{"formula": "diamond cubic silicon", "case": "C_{Si}–N_{Si} pair, charge 0, spin 1/2, about C3v symmetry, nucleus: Si with 4 Si at 2.35 to 2.36 Å, 5.54 Å from the atom with the most spin, mean of 3 alike", "xc": "DD-PBE0 on HSE06 geometries", "remark": "sensitive to the k-mesh", "integrated spin magnetization in the atom's Voronoi volume [electrons]": 0.012}
{"formula": "zinc-blende gallium arsenide", "sg": "F-43m", "case": "V_{As} center, charge 0, spin 1/2, about Cs symmetry, nucleus: As with 4 Ga at 2.45 to 2.46 Å, 6.28 Å from the atom with the most spin, mean of 2 alike", "xc": "HSE06", "remark": "this charge is never the stable one", "integrated spin magnetization in the atom's Voronoi volume [electrons]": 0.017, "net s-electron spin within the atom's projector augmented-wave sphere [electrons]": 0.003, "local p-channel spin population (PAW-sphere projection) [electrons]": 0.007}
{"formula": "monoclinic hafnium oxide", "sg": "P2_1/c", "case": "N_{O}–F_{i} pair, charge -1, spin 1/2, on the O site with 3 Hf at a mean 2.08 Å, about C1 symmetry, nucleus: Hf with 6 O at 2.07 to 2.31 Å, 1 N at 2.10 Å and 1 F at 2.25 Å, 2.1 Å from the atom with the most spin", "xc": "HSE06", "remark": "this charge is never the stable one", "integrated spin magnetization in the atom's Voronoi volume [electrons]": 0.005, "local p-channel spin population (PAW-sphere projection) [electrons]": 0.001, "d-projected spin magnetization within the atom's PAW sphere [electrons]": 0.004}
{"formula": "β-silicon nitride", "sg": "P6_3/m", "case": "Ti_{Si} center, charge -2, spin 1, about Cs symmetry, nucleus: Si with 4 N at 1.63 to 1.76 Å, 3.0 Å from the atom with the most spin, mean of 2 alike", "xc": "PBEsol on HSE06 geometries", "integrated spin magnetization in the atom's Voronoi volume [electrons]": 0.021}
{"formula": "4H-silicon carbide", "sg": "P6_3mc", "case": "F_{i}–F_{i} pair, 4H polytype, charge -1, spin 1/2, about Cs symmetry, nucleus: Si with 4 C at 1.89 Å, 3.04 Å from the atom with the most spin", "xc": "PBEsol on HSE06 geometries", "remark": "this charge is never the stable one", "integrated spin magnetization in the atom's Voronoi volume [electrons]": 0.003}
{"formula": "β-Ga2O3", "sg": "C2/m", "case": "Ni on Ga's site, charge -1, spin 1, on the Ga site with 6 O at a mean 2.00 Å, about Cs symmetry, nucleus: Ni with 6 O at 2.01 to 2.14 Å, part of the defect and with the most spin", "xc": "PBEsol on HSE06 geometries", "integrated spin magnetization in the atom's Voronoi volume [electrons]": 1.575}
{"formula": "α-quartz silica", "case": "F_{O}–V_{Si} pair, charge -2, spin 1/2, about C1 symmetry, nucleus: Si with 4 O at 1.60 to 1.65 Å, 1.6 Å from the atom with the most spin", "xc": "DD-PBE0 on HSE06 geometries", "remark": "HSE06, which gave the structure, may spread the hole too far", "integrated spin magnetization in the atom's Voronoi volume [electrons]": 0.002}
{"formula": "zinc-blende Si0.5Ge0.5", "sg": "F-43m", "case": "Fe_{i} center, an ordered alloy, charge 0, spin 1, about Td symmetry, nucleus: Si with 4 Ge at 2.40 Å, 9.9 Å from the atom with the most spin, mean of 12 alike", "xc": "PBEsol on HSE06 geometries", "integrated spin magnetization in the atom's Voronoi volume [electrons]": 0.000}